* zinc dichloride (ZnCl2) [No. 122]: r²SCAN+rVV10 and r²SCAN (remark: signs depend on the cell's orientation) piezoelectric polarisation per unit strain, e14 0.13 C/m², piezoelectric polarisation per unit strain, e36 0.22 C/m²
* MgNb3O8 [Cm]: PBEsol+U (remark: signs depend on the cell's orientation) piezoelectric polarisation per unit strain, e11 0.47 C/m², piezoelectric polarisation per unit strain, e12 0.16 C/m², piezoelectric polarisation per unit strain, e13 -0.18 C/m², piezoelectric polarisation per unit strain, e15 -0.04 C/m², piezoelectric polarisation per unit strain, e24 -0.56 C/m², piezoelectric polarisation per unit strain, e26 -0.15 C/m²
* Sm2Be2GeO7 [No. 113]: r²SCAN (remark: signs depend on the cell's orientation) piezoelectric polarisation per unit strain, e14 0.22 C/m², piezoelectric polarisation per unit strain, e36 0.22 C/m²
* Cu2InGaTe4 [No. 82]: r²SCAN+rVV10 and r²SCAN (remark: signs depend on the cell's orientation) piezoelectric polarisation per unit strain, e14 -0.03 C/m², piezoelectric polarisation per unit strain, e15 -0.01 C/m², piezoelectric polarisation per unit strain, e31 0.00 C/m², piezoelectric polarisation per unit strain, e36 -0.01 C/m²
* La4Bi2O9 [P1]: r²SCAN (remark: signs depend on the cell's orientation) piezoelectric polarisation per unit strain, e31 -0.57 C/m², piezoelectric polarisation per unit strain, e32 -0.46 C/m², piezoelectric polarisation per unit strain, e33 -0.39 C/m², piezoelectric polarisation per unit strain, e34 0.01 C/m², piezoelectric polarisation per unit strain, e35 -0.24 C/m², piezoelectric polarisation per unit strain, e36 0.19 C/m²
* P-copper(I) tetrathiomolybdate: r²SCAN+rVV10 and r²SCAN (remark: signs depend on the cell's orientation) piezoelectric polarisation per unit strain, e14 0.03 C/m², piezoelectric polarisation per unit strain, e36 0.08 C/m²
* Rb6Si10O23 [No. 38]: r²SCAN (remark: signs depend on the cell's orientation) piezoelectric polarisation per unit strain, e15 0.09 C/m², piezoelectric polarisation per unit strain, e24 -0.02 C/m², piezoelectric polarisation per unit strain, e31 0.08 C/m², piezoelectric polarisation per unit strain, e32 -0.11 C/m², piezoelectric polarisation per unit strain, e33 -0.09 C/m²
* CaZn3O4 [Cm]: r²SCAN (remark: signs depend on the cell's orientation) piezoelectric polarisation per unit strain, e31 -0.78 C/m², piezoelectric polarisation per unit strain, e32 0.25 C/m², piezoelectric polarisation per unit strain, e33 0.22 C/m², piezoelectric polarisation per unit strain, e35 0.01 C/m²
* MnPtHfO6 [No. 102]: r²SCAN+U and HSE06 (remark: signs depend on the cell's orientation) piezoelectric polarisation per unit strain, e15 -0.20 C/m², piezoelectric polarisation per unit strain, e31 -0.05 C/m², piezoelectric polarisation per unit strain, e33 0.58 C/m²
* K6HgSe4 [No. 186]: r²SCAN+rVV10 and r²SCAN (remark: signs depend on the cell's orientation) piezoelectric polarisation per unit strain, e15 0.05 C/m², piezoelectric polarisation per unit strain, e31 0.17 C/m², piezoelectric polarisation per unit strain, e33 -0.44 C/m²
* BaGeO3 [P-62m]: r²SCAN (remark: signs depend on the cell's orientation) piezoelectric polarisation per unit strain, e11 0.08 C/m²
* SrCaAl2Si2N6 [P1]: r²SCAN (remark: signs depend on the cell's orientation) piezoelectric polarisation per unit strain, e11 0.15 C/m², piezoelectric polarisation per unit strain, e12 -0.40 C/m², piezoelectric polarisation per unit strain, e13 -0.30 C/m², piezoelectric polarisation per unit strain, e14 0.12 C/m², piezoelectric polarisation per unit strain, e15 0.17 C/m², piezoelectric polarisation per unit strain, e16 0.01 C/m²
* Ba5Ir2O10 [No. 20]: PBEsol+U (remark: signs depend on the cell's orientation) piezoelectric polarisation per unit strain, e14 0.07 C/m², piezoelectric polarisation per unit strain, e25 0.04 C/m², piezoelectric polarisation per unit strain, e36 0.10 C/m²
* TiFeRuGe [No. 216]: r²SCAN (remark: signs depend on the cell's orientation) piezoelectric polarisation per unit strain, e14 0.10 C/m²
* SnV4S8 [No. 216]: r²SCAN+U and PBEsol+U (remark: signs depend on the cell's orientation) piezoelectric polarisation per unit strain, e14 0.05 C/m², piezoelectric polarisation per unit strain, e16 0.05 C/m², piezoelectric polarisation per unit strain, e21 0.12 C/m², piezoelectric polarisation per unit strain, e22 -0.03 C/m², piezoelectric polarisation per unit strain, e23 -0.05 C/m², piezoelectric polarisation per unit strain, e25 0.06 C/m²
* Li2VO(SO4)2 [I4cm]: r²SCAN+U and HSE06 (remark: signs depend on the cell's orientation) piezoelectric polarisation per unit strain, e15 0.24 C/m², piezoelectric polarisation per unit strain, e31 -0.06 C/m², piezoelectric polarisation per unit strain, e33 0.07 C/m²